When Sc$_2$Cu$_{17}$(01-11) (#166) is calculated with r2SCAN, the surface formation energy is 1.55 J/m2.
When Li$_2$MgGeTe$_4$(112) (#82) is calculated with r2SCAN+rVV10, the surface formation energy is 0.49 J/m2.
We ran r2SCAN on a (310)-oriented surface of Y$_2$MnO$_4$(AsO$_4$) (#119) and found that its surface formation energy is 0.83 J/m2.
When the (01-13) surface of α-Ta2C (P-3m1) is calculated with r2SCAN, the surface formation energy is 3.27 J/m2.